Calculated properties

compound, space group, method, bulk modulus [GPa]
monoclinic NiRu₃, C2/m, HSE06, 317
In4P2AsSb, P3m1, PET-OMat-S (machine-learned potential), 47
tetragonal Hf₂N₂O, I4/mmm, PBEsol, 170
tetragonal BaMgAu, P4/nmm, PBEsol, 25
hexagonal HfPdGe, P6₃mc, PBEsol, 152
rhombohedral CaSc₂ZrO₆, R-3, MACE-MPA-0 (machine-learned potential), 126
monoclinic ordered Ca₂PCl₀.₅Br₀.₅, P2/m, PBEsol, 38
In3P2As, C2/m, PET-OMAD-S (machine-learned potential), 54